First-principles data

Calculations on oxygen vacancy (V_O) close to the interface between amorphous Al<sub>2</sub>O<sub>3</sub> and amorphous InGa<sub>3</sub>Zn<sub>2</sub>O<sub>8</sub> (5.2 Å into the amorphous Al2O3 from interface 1) with HSE (remark: one site in one model; one charge is only metastable; a lower structure may be missing; this method missed its lab check) yield a (+2/+1) charge transition level above the a-InGa<sub>3</sub>Zn<sub>2</sub>O<sub>8</sub> VBM of 3.66 eV and a (+2/0) charge transition level above the a-InGa<sub>3</sub>Zn<sub>2</sub>O<sub>8</sub> VBM of 3.64 eV. Calculations on an O vacancy with added 2 H near the interface of amorphous HfO2 on amorphous InGa3Zn2O8 (1.0 Å into the amorphous HfO2 from interface 1) with HISS (remark: one site in one model; the passivant doesn't stay bonded at the defect; includes a wider rearrangement of the stack; the same calculation in HSE06 missed its lab check) yield a (+4/+2) charge transition level above the a-InGa<sub>3</sub>Zn<sub>2</sub>O<sub>8</sub> VBM of 3.81 eV.